compound & case & functional & off-center displacement of Cl [angstrom] \\
\hline
rutile GeO₂ & Cl_O, charge state +1 & r²SCAN & 0.09 \\
diamond (C) & Cl_C, charge state +1 & r²SCAN & 0.33 \\